First-principles data

rhombohedral Bi2HgTe4 (space group R-3m, No. 166) by r2SCAN+D4 → volume 33.2 Å³/atom